Simulation summary

At the LDA level, D019 WIr3 (remark: doubtful) shows an average DOS within approximately ±0.2 eV of the Fermi level of 0.611 states/eV per atom. At the MS-B86bl level, Zr2TiZn in P42/mmc, no. 131 (in the unit cell of Zr2TiAu) shows an average DOS within approximately ±0.2 eV of the Fermi level of 1.015 states/eV per atom. At the BEEF-vdW level, RhAl (rhodium aluminide) in Cmme, no. 67 shows an average DOS within approximately ±0.2 eV of the Fermi level of 0.546 states/eV per atom. According to LDA, NbW3 in Immm, no. 71 (at 8 GPa) has an average DOS within approximately ±0.2 eV of the Fermi level of 0.394 states/eV per atom and a Fermi-surface average of vF of 7.930 10⁵ m/s. At the HSE12s level, PdNb2S4Se2 in C2/m, no. 12 (under uniaxial strain of -1% in the [010] direction) shows an average DOS within approximately ±0.2 eV of the Fermi level of 0.142 states/eV per atom. According to WC, Mg2RuPtCu4 in I4/mmm, no. 139 has an average DOS within approximately ±0.2 eV of the Fermi level of 0.596 states/eV per atom and a highest spin magnetic moment among all atomic sites of 0.000 μ_B. At the MS1 level, La2NiCu in Amm2, no. 38 (in the unit cell of La2PdCu) shows an average DOS within approximately ±0.2 eV of the Fermi level of 0.949 states/eV per atom and a Fermi-surface average of vF of 3.272 10⁵ m/s. According to PBEsol, ordered AlSb0.5As0.5 in P4/mmm, no. 123 (+2.4% axial strain along [110] at fixed cross-section) has an average DOS within approximately ±0.2 eV of the Fermi level of 0.519 states/eV per atom, a Fermi-surface average of vF of 6.226 10⁵ m/s and an axial stress under uniaxial loading (tensile positive) of 3.253 GPa. According to revTPSS, V4CN in C2/m, no. 12 (in the unit cell of Ta4CN) has an average DOS within approximately ±0.2 eV of the Fermi level of 0.785 states/eV per atom. At the r²SCAN-L level, ZrRhNiGa in F-43m, no. 216 shows an average DOS within approximately ±0.2 eV of the Fermi level of 0.769 states/eV per atom and a Fermi-surface average of vF of 3.457 10⁵ m/s. At the LDA level, Ti2MoZn in Fm-3m, no. 225 shows an average DOS within approximately ±0.2 eV of the Fermi level of 1.008 states/eV per atom and a Fermi-surface average of vF of 2.991 10⁵ m/s. At the PBEsol level, La2PtAgZn4 in Amm2, no. 38 shows an average DOS within approximately ±0.2 eV of the Fermi level of 0.566 states/eV per atom, a Voigt–Reuss–Hill shear modulus of 29.34 GPa, a VRH Young's modulus of 79.04 GPa, a Poisson's ratio νH in the Hill approximation of 0.347, a longitudinal sound velocity vl (polycrystalline) of 3.736 km s⁻¹ and a transverse sound velocity vt of the polycrystalline aggregate of 1.810 km s⁻¹. According to r2SCAN, Si5C in P3m1, no. 156 (at 2 GPa) has an average DOS within approximately ±0.2 eV of the Fermi level of 0.079 states/eV per atom. According to optB88-vdW, TaTi2C in P63/mmc, no. 194 (in the unit cell of TaMo2C) has an average DOS within approximately ±0.2 eV of the Fermi level of 0.904 states/eV per atom. At the GAM level, ordered ZnSe0.25Te0.75 in Cmmm, no. 65 shows an average DOS within approximately ±0.2 eV of the Fermi level of 0.493 states/eV per atom. According to HSE06, La3ZnGa2 in P4/mmm, no. 123 has an average DOS within approximately ±0.2 eV of the Fermi level of 0.609 states/eV per atom, a Voigt–Reuss–Hill shear modulus of 30.08 GPa, a VRH Young's modulus of 75.60 GPa, a C11 of 78.93 GPa, a C12 of 33.12 GPa and a C13 of 40.68 GPa. At the vdW-DF3-opt1 level, SrNi2As2 in I4/mmm shows an average DOS within approximately ±0.2 eV of the Fermi level of 0.555 states/eV per atom. At the HSE06+D3(BJ) level, WVS3Se in P3m1, no. 156 (under biaxial strain of +1.5% in the (0001) plane, other dimensions fixed) shows an average DOS within approximately ±0.2 eV of the Fermi level of 0.065 states/eV per atom, a spin polarization around the Fermi energy of 56.71 %, a highest spin magnetic moment among all atomic sites of 1.108 μ_B, a total energy per atom referenced to zero strain of 5.370 meV atom⁻¹ and an avg. in-plane stress (+ = tension) of 3.478 GPa. According to HSE06, Heusler TiNi2Ga has an average DOS within approximately ±0.2 eV of the Fermi level of 0.592 states/eV per atom and a Fermi-surface average of vF of 3.656 10⁵ m/s. According to HSE06, ZrMoZn6 in P4/mmm, no. 123 has an average DOS within approximately ±0.2 eV of the Fermi level of 0.478 states/eV per atom. At the LDA level, Nb3WCN2 in Imm2, no. 44 shows an average DOS within approximately ±0.2 eV of the Fermi level of 0.366 states/eV per atom. According to r2SCAN, MgZrNi2 in Fm-3m has an average DOS within approximately ±0.2 eV of the Fermi level of 0.688 states/eV per atom, a Fermi-surface average of vF of 4.850 10⁵ m/s, a direction-averaged ωp of 5.345 eV and an orientation-averaged ρλ product of 8.812 10⁻¹⁶ Ω m². At the GFN1-xTB (tight binding) level, TiNbSe4 in P2/m (+1% biaxial strain in the (001) plane) (remark: doubtful: it relaxed to a cell whose proportions differ from the given one's by over 8%) shows an average DOS within approximately ±0.2 eV of the Fermi level of 1.407 states/eV per atom, a total energy per atom referenced to zero strain of 1.059 meV atom⁻¹ and an avg. in-plane stress (+ = tension) of 0.693 GPa. At the optPBE-vdW level, Li2PtAl in F-43m, no. 216 shows an average DOS within approximately ±0.2 eV of the Fermi level of 0.348 states/eV per atom, a Fermi-surface average of vF of 8.419 10⁵ m/s, a direction-averaged ωp of 7.212 eV and an orientation-averaged ρλ product of 8.821 10⁻¹⁶ Ω m². At the HISS level, Ta3Ga in Pm-3n, no. 223 shows an average DOS within approximately ±0.2 eV of the Fermi level of 1.061 states/eV per atom. According to LAK, V6CO2 in P-31m, no. 162 has an average DOS within approximately ±0.2 eV of the Fermi level of 0.743 states/eV per atom. At the PBEsol level, Ti2VC2 in R-3m, no. 166 shows an average DOS within approximately ±0.2 eV of the Fermi level of 0.714 states/eV per atom, a direction-averaged ωp of 3.669 eV, an in-plane Drude plasma frequency of 3.782 eV, a ħω_p,c of 3.430 eV, an orientation-averaged ρλ product of 11.08 10⁻¹⁶ Ω m² and a basal-plane resistivity scaling figure of merit (ρ0λ) of 10.12 10⁻¹⁶ Ω m². According to PBEsol, 1T-nickel ditelluride has an average DOS within approximately ±0.2 eV of the Fermi level of 0.528 states/eV per atom, a Fermi-surface average of vF of 6.025 10⁵ m/s, a ħω_p,c of 5.150 eV, an orientation-averaged ρλ product of 12.57 10⁻¹⁶ Ω m², a basal-plane resistivity scaling figure of merit (ρ0λ) of 12.49 10⁻¹⁶ Ω m² and a ρλ along the c-axis of 12.73 10⁻¹⁶ Ω m². According to HISS, BaAs2InS4 in I222, no. 23 has an average DOS within approximately ±0.2 eV of the Fermi level of 0.178 states/eV per atom. At the PBEsol level, ZrCo2P2 in P-3m1, no. 164 shows an average DOS within approximately ±0.2 eV of the Fermi level of 0.831 states/eV per atom, a Voigt–Reuss–Hill shear modulus of 87.61 GPa, a VRH Young's modulus of 228.2 GPa, a C11 of 298.1 GPa, a C12 of 138.6 GPa and a C13 of 139.7 GPa. At the PBEsol level, Zn3Ag in Cmmm (on the lattice of Cd3Ag) shows an average DOS within approximately ±0.2 eV of the Fermi level of 0.335 states/eV per atom and a Fermi-surface average of vF of 10.16 10⁵ m/s. At the HSE06 level, Mn2RhIn in F-43m, no. 216 (in the unit cell of Mn2CoIn) shows an average DOS within approximately ±0.2 eV of the Fermi level of 0.330 states/eV per atom, a spin polarization around the Fermi energy of 4.93 % and a highest spin magnetic moment among all atomic sites of 4.357 μ_B.